Calculated properties

With HSE, we obtain for substitutional S next to a H interstitial in cubic carbon (Fd-3m) (charge 0, spin 1/2, about Cs symmetry) a total carbon spin population of 0.67 electrons, a total hydrogen spin population of 0.02 electrons and a total sulfur spin population of 0.32 electrons.